Q: What does r2SCAN+rVV10 give for Ra(OH)Cl·2H2O in #129?
A: The average electron effective mass is 0.39 m_e.

Q: What does r2SCAN+rVV10 give for Ba2Au3SnSb4 in #115?
A: The unscreened Drude plasma frequency ħω_p is 4.21 eV, the smallest principal value of unscreened ħω_p is 1.08 eV, the lowest plasmon excitation energy is 11.16 eV, the opaque-surface solar absorptance α_sol is 44 %, the luminous transmittance of a 10 nm thick film is 26 % and the spectral width of the indefinite-permittivity range is 0.26 eV.

Q: What does r²SCAN give for Ti5WFe4 in #123?
A: The net spin moment is 0.0 μ_B/atom.

Task: estimate the r²SCAN result for VFeRuGa in F-43m.
Answer: optical absorption per unit volume of a small spherical particle in water between 400 and 700 nm 6.5 μm²/μm³ and optical absorption per unit volume of a small spherical particle in water between 700 and 1350 nm 1.6 μm²/μm³

Q: What does r2SCAN+rVV10 shifted to the HSE06 gap give for In2ZrF6 in #12?
A: The energy at which direct absorption first reaches 1 per micrometre is 3.73 eV, the theoretical absorption threshold measured from the band-gap energy is 0.47 eV, the energy at which direct absorption first reaches 10 per micrometre is 3.75 eV, the direct contribution to the absorption coefficient at 589 nm is 0.00 per μm and the maximum theoretical PV efficiency for a 0.5-micrometer-thick absorber (direct absorption only) is 0.4 %.

Task: estimate the HSE06 result for Hf2ZrNi2Pd2As4 in Pm.
Answer: theoretical bandgap 0.0 eV

Task: estimate the r²SCAN result for La2Mg4PdCu in #38.
Answer: optical reflectivity R at 450 nm 63 %, optical reflectivity R at 550 nm 66 %, optical reflectivity R at 633 nm 66 % and optical reflectivity R at 650 nm 65 %

Q: What does r²SCAN give for Pa2Ir6B in #225?
A: The mean net atomic charge of Pa from Bader analysis is 1.87 e, the mean net atomic charge of Ir from Bader analysis is -0.65 e and the mean net atomic charge of B from Bader analysis is 0.16 e.

Q: What does r²SCAN give for TiW7 in #166?
A: The titanium 3d occupation number per atom is 2.9, the centre of gravity of the occupied Ti 3d states with respect to the Fermi energy is -1.69 eV, the tungsten 5d occupation number per atom is 5.0 and the centre of gravity of the occupied W 5d states with respect to the Fermi energy is -2.74 eV.

Task: estimate the r²SCAN result for LaPdAlN in #129.
Answer: optical dielectric constant (real part, 633 nm) 0.42 and imaginary part of the dielectric function at 633 nm 5.9

Q: What does r2SCAN+U give for K2Co(SeO4)2·6H2O in P21/c?
A: The ratio of bulk modulus to shear modulus is 2.49, the speed of sound (longitudinal) is 3.99 km/s, the transverse wave speed c_T is 2.04 km/s, the Debye sound velocity v_D is 2.29 km/s, the Debye temperature T_D is 305 K and the minimal lattice thermal conductivity (k_min) is 0.90 W m-1 K-1.

Task: estimate the r²SCAN result for Y3Ir4Sn4 in Immm.
Answer: mean net atomic charge of Y from Bader analysis 1.77 e, mean net atomic charge of Ir from Bader analysis -1.34 e and mean net atomic charge of Sn from Bader analysis 0.01 e

Task: estimate the r2SCAN+rVV10 result for C9H10N2S2 in #2.
Answer: hole mass m_h at 6 degrees from [01−1] 0.85 m_e and hole effective mass at 8 degrees from the crystallographic a direction 6.1 m_e

Task: estimate the r²SCAN result for Ca2Ag3Au2 in #12.
Answer: elastic constant C46 8.3 GPa

Q: What does r²SCAN give for BaGaF6 in #166?
A: The average volume of barium atoms by Bader partitioning is 22.6 Å^3, the average volume of gallium atoms by Bader partitioning is 6.4 Å^3 and the average volume of fluorine atoms by Bader partitioning is 14.0 Å^3.

Q: What does r²SCAN give for Ta3V8Sn in #156?
A: The tantalum 5d occupation number per atom is 4.1, the centre of gravity of the occupied Ta 5d states with respect to the Fermi energy is -1.72 eV, the vanadium 3d occupation number per atom is 4.0, the centre of gravity of the occupied V 3d states with respect to the Fermi energy is -1.42 eV, the tin 5s occupation number per atom is 1.3 and the centre of gravity of the occupied Sn 5s states with respect to the Fermi energy is -8.58 eV.